DFT results

HSE06 gives LiIO4 (space group P2_1/c) a calculated minimum vertical gap between the valence and conduction bands of 4.30 eV, a bandgap calculated with spin–orbit coupling (SOC) of 4.22 eV and a calculated direct band gap with SOC of 4.31 eV.
r²SCAN+rVV10 gives C22H22N6O4 (space group P-1) a calculated minimum vertical gap between the valence and conduction bands of 2.81 eV.
HSE06 gives Cs2CuCrS4 (space group C2/c) a calculated minimum vertical gap between the valence and conduction bands of 1.44 eV.
HSE06 gives Fr5AgO2Se (space group P4/mmm) a calculated minimum vertical gap between the valence and conduction bands of 1.83 eV, a bandgap calculated with spin–orbit coupling (SOC) of 1.79 eV and a calculated direct band gap with SOC of 1.84 eV.
HSE06 predicts that Li3LuP2 (space group P-3m1) has a calculated minimum vertical gap between the valence and conduction bands of 2.01 eV and a bandgap calculated with spin–orbit coupling (SOC) of 0.80 eV.
HSE06 gives PF5 (space group I4/m) a calculated minimum vertical gap between the valence and conduction bands of 9.12 eV and a bandgap calculated with spin–orbit coupling (SOC) of 8.98 eV.
HSE06 predicts that Ni2P2O7 (space group C2/m) has a calculated minimum vertical gap between the valence and conduction bands of 5.35 eV.
HSE06 predicts that Sr2UTiS6 (space group C2/m) has a calculated minimum vertical gap between the valence and conduction bands of 1.17 eV.
HSE06 gives lindgrenite (Cu3Mo2O8(OH)2) a calculated minimum vertical gap between the valence and conduction bands of 3.87 eV.
HSE06 predicts that K2TlMnBr6 (space group P-1) has a calculated minimum vertical gap between the valence and conduction bands of 0.62 eV and a bandgap calculated with spin–orbit coupling (SOC) of 0.57 eV.
HSE06 predicts that Cs2HgBr4 (space group P2_1/c) has a calculated minimum vertical gap between the valence and conduction bands of 3.66 eV, a bandgap calculated with spin–orbit coupling (SOC) of 3.56 eV and a calculated direct band gap with SOC of 3.56 eV.
HSE06 gives Y2AgCuO4 (space group P-6m2) a calculated minimum vertical gap between the valence and conduction bands of 3.85 eV and a bandgap calculated with spin–orbit coupling (SOC) of 3.39 eV.